- low-cristobalite SiO<sub>2</sub>(101) (single-silanol coverage: 4.9 nm⁻²), gain peak (mostly the O-H stretch of weakly hydrogen-bonded OH bonded to Si) in the infrared difference spectrum (after less before, reacting groups only, field normal to the surface, 20 cm-1 line width) of the step O-SiMe3* + SiH2Cl2 → O-SiH2Cl* + SiMe3Cl (earlier: SiMe3(NMe2) binds at O-H and loses NMe2 as HNMe2), slab model with a cell area of 1.6 nm²: r²SCAN+rVV10 (remark: such values missed their lab check in r2SCAN+rVV10; the product may have lower forms) harmonic wavenumber 3743 cm-1